compound & case & theory & remark & result \\
\hline
reduced-density amorphous InGaZnO₄ (ρ = 5.53 g cm⁻³) & O atom (bonded to 1 In and 2 Ga; 2.29 Å from the defect) at an O vacancy holding two H (charge +2; as one H on metal and a hydroxyl; the missing O was bonded to 1 In, 1 Ga and 1 Zn; nearest metals Zn at 1.9 Å, In at 2.1 Å, Ga at 2.7 Å, Zn at 3.4 Å and Zn at 3.4 Å) & r2SCAN & such values missed their lab check; a learned potential made the glass & ¹⁷O quadrupolar coupling constant C_Q 5.18 MHz; asymmetry parameter η of the electric field gradient tensor 0.34 \\
the reaction Co(CH2CHCH2)(CO)3* → Co(CO)3* + CH2CHCH2* on Al/Co-terminated CoAl(110) & - & RPBE//rev-vdW-DF2 & the program warned about an electronic state; the reactant is unbound in this method, so this means little & barrier height from the adsorbed reactant to the transition state 0.69 eV \\
Ga-Zn-O in the amorphous phase (Ga:Zn at. ratio 5:1) & O atom (neighbours Ga at 1.80 Å (which has 3 O), Ga at 1.91 Å (5 O), Zn at 1.95 Å (5 O); 2.93 Å from the defect) at an O vacancy holding one H (charge 0; as H on metal; the missing O was bonded to 3 Ga; nearest metals Ga at 1.9 Å, Ga at 1.9 Å, Ga at 2.0 Å, Ga at 3.6 Å and Zn at 3.7 Å) & r2SCAN & not checked against measurements; a learned potential made the glass; this form is never the stable one in HSE06 & A_iso(¹⁷O) -47.9 MHz; principal ¹⁷O hyperfine coupling constant of smallest magnitude -37.2 MHz; principal value of A(¹⁷O) with the second-largest magnitude -37.6 MHz; ¹⁷O hyperfine principal value (largest in magnitude) -69.0 MHz \\
gas-phase reaction Ti(NMe2)4 → Ti(NMe2)3 + NMe2 & - & PBE0-D3(BJ) & - & R(Ti-N_LG) in the reactant, LG = leaving group 1.903 Å; total WMBO to the leaving ligand 0.95; reciprocal of the compliance constant of the bond that breaks 297 N/m; total Bader charge of the departing ligand in the reactant complex -0.53 e; De to unrelaxed fragments 358 kJ mol⁻¹ \\